SiH on O-precovered Mo(110) (10.7 O/nm²) (1.12 nm² cell) was studied in r2SCAN+rVV10//rev-vdW-DF2 (remark: the same calculation in rev-vdW-DF2 missed its lab check on clean surfaces; the layer has a lower arrangement that the search missed), where its E_f (vs. SiH₄(g), H₂(g)) equals -1.08 eV and its shift in adsorption energy vs. the clean surface (positive if weaker) equals 0.55 eV. a single Cl-for-O substitution in amorphous-phase InGaZnO₄ (mean over sites, Fermi level at the conduction band minimum, against ½Cl2 and ½O2) was studied in HISS (remark: a learned potential made the glass; not checked against measurements; some of its traps are shallow in r2SCAN, and may ionise in a larger cell), where its formation energy of the defect in the -1 charge state equals 3.05 eV. AlCl2 adsorbed on Ru(0001) was studied in optB88-vdW//rev-vdW-DF2 (remark: the same calculation in rev-vdW-DF2 missed its lab check; some starts fell apart, so it may be short-lived), where its formation energy relative to Al(s), HCl(g) and H₂(g) equals -4.15 eV. Within r2SCAN+rVV10//rev-vdW-DF2, atomic H adsorbed on Ir(111) precovered with 6.8 CN per nm² (1.03 nm² cell) (remark: the same calculation in rev-vdW-DF2 missed its lab check on clean surfaces; the layer rearranges into a higher form than its reference, and a lower one may exist; the search may have missed a lower arrangement of the layer) is found to have a formation energy referenced to gas-phase H₂ of -0.18 eV and a shift in adsorption energy vs. the clean surface (positive if weaker) of 0.44 eV.